N3 Sc2 Y1 (100) surface [P2₁/m], 5.6 Å film by HISS → ionization potential 3.47 eV
Br1 Cs4 F2 H1 [Pmmm] by rMS-RPBEl (remark: doubtful: it includes the strain energy of another functional's geometry) → energy of mixing from Cs4H3Br and Cs4F3Br in the Pmmm structure 15.64 meV/atom
Y2Co4Si3P [P4mm], Ni substituting for Co (next to 4 Si), 1 in 16 by r2SCAN → density of states within about 0.4 eV of the Fermi level 0.503 states/eV per atom, spin polarisation near the Fermi level 18.46 %, largest spin moment on one atom 0.734 μB
Sb2 Si1 V4 (101) surface [I4/mcm], 10.5 Å film by PBEsol → calculated band gap 0.00 eV
TaSn2 [I4/mcm], (101) surface, 10.8 Å film by optB88-vdW (remark: doubtful: it includes the strain energy of another functional's geometry) → surface energy 1.03 J/m2
Cs1 I4 Rb1 Tl2 [P2/m] by HISS → calculated widest gap near the Fermi level 3.953 eV, calculated gap between filled and empty levels 3.953 eV
Po3 S1 Sr4 [Pm3̄m] by SG4 → hole mass (harmonic mean over directions) 0.266 m_e
AgPbAsS3 [P21/c], Cl substituting for S (3-fold site), 1 in 12 by LDA (remark: doubtful: it includes the strain energy of another functional's geometry) → substitution energy -0.17 eV
delafossite silver indium oxide [R3̄m], W(Ag) center, 1 in 7 by WC (remark: doubtful: it includes the strain energy of another functional's geometry) → substitution energy 2.03 eV
Ba6 F1 O5 [C2/m], Cl(O) center (site 3 of 3), 1 in 15 by vdW-DF3-opt1 → density of states within about 0.4 eV of the Fermi level 0.223 states/eV per atom
Ge2 Pd1 Pt1 Zr2 [Pmc2₁] by WC → calculated band gap 0.00 eV
Ag1 Au4 Ga3 Sr2 [C222] by HSE06 → density of states within about 0.4 eV of the Fermi level 0.364 states/eV per atom